{"formula": "Y3PdZn2", "sg": "P4/mmm, #123", "xc": "DFT-LDA", "DOS within ~0.2 eV of E_F [states/eV per atom]": 0.708}